Computed values

tetragonal ordered Ta₀.₂Nb₀.₈C in I4/m, no. 87; r²SCAN; formation enthalpy: -0.65 eV per atom
tetragonal SnBeCuAgTe₄ in I-4, no. 82; HSE06+D3; theoretical band gap: 0.85 eV
rhombohedral Ca₂BN₂ in R-3m, no. 166; GGA-PBEsol; theoretical density: 1.94 g/cm^3; signed distance to the hull of all other phases (positive above): 85 meV per atom; total density of states (TDOS) at E_F: 0.18 per eV per atom
trigonal Mn-Ni-Rh compound Mn₃Ni₂Rh in P-3m1, no. 164; r²SCAN; volume: 13.0 A^3/atom
PaNiSn in F-43m; r²SCAN; magnetization M: 0.28 μB per atom
Y3GaTe6 in Cmc21; r²SCAN; bulk elastic modulus: 43 GPa
hexagonal CaAcSb₂ (calcium actinium antimonide) in P6₃/mmc, no. 194; r²SCAN; theoretical density: 5.85 g/cm^3; signed distance to the hull of all other phases (positive above): 62 meV per atom; energy of cohesion: 3.92 eV per atom
tetragonal LiCuO₂ (lithium copper oxide) in I4₁/amd, no. 141; r²SCAN+U+rVV10, Reuss's bound at 300 K; K_R (300 K, r2SCAN+U): 129.0 GPa